Calculated properties

| formula | symmetry | system | functional | result |
|---|---|---|---|---|
| ilmenite BiNaO3 | No. 148 | - | DFT-r2SCAN | CBM effective mass 0.41 m₀ |
| MoV3O6 | No. 146 | - | r2SCAN+U+rVV10 | mean atomic volume 10.5 A^3/atom |
| Mn6DyGe6 | No. 191 | (0001)-oriented surface, slab: large | RPBE | RPBE ΔE_ads(*N) -0.72 eV |
| Nb2C | P-3m1 | dilute Mg solute | DFT-r2SCAN | enthalpy of solution of Mg substituting for Nb 1.65 eV; solution energy of Mg on the Nb site at saturation 1.65 eV; misfit volume of substitutional magnesium on the niobium sublattice 0.5 Å^3 |
| MnTiAs | No. 189 | (21-31)-oriented surface | r2SCAN+rVV10 | surface energy γ 1.81 J/m2 |
| Zr8O2N3 | No. 12 | - | DFT-r2SCAN | decomposition energy (negative if stable) 109 meV/atom; cohesive energy of the solid 6.78 eV per atom; DOS at the Fermi level 0.41 per eV per atom |
| OsLa4Si5O18 | No. 1 | - | DFT-r2SCAN | net magnetization 0.00 μB per atom |
| PbHg8 | No. 139 | - | r2SCAN+rVV10 | net magnetization 0.00 μB per atom |
| GdS2H | No. 11 | - | r2SCAN+rVV10 | net magnetization 0.00 μB per atom |
| TeSeO4 | No. 46 | (011)-oriented surface | DFT-r2SCAN | surface energy γ 0.35 J/m2 |
| smithsonite (ZnCO3) | - | start: HSE06 | G0W0@HSE06 (with r2SCAN's spin-orbit coupling added) | spin-orbit-corrected minimum direct gap from HSE06-based G₀W₀ 8.34 eV; smallest vertical gap relative to the band gap Eg, both from HSE06-based G₀W₀ with spin-orbit effects included 0.89 eV |
| CdBaSe2 | No. 62 | - | DD-r2SCANH with spin-orbit coupling | theoretical Eg 2.50 eV |